| Formula | Space group | System | Method | Remark | Hole conductivity effective mass (directional harmonic mean) [m_0] |
|---|---|---|---|---|---|
| Pb3ZrTi2O9 | Cmmm | at 2.5 GPa | r2SCAN meta-GGA | doubtful | 0.497 |
| W$_2$TeSe$_3$ | - | 2D slab | DFT (PBEsol) | - | 0.470 |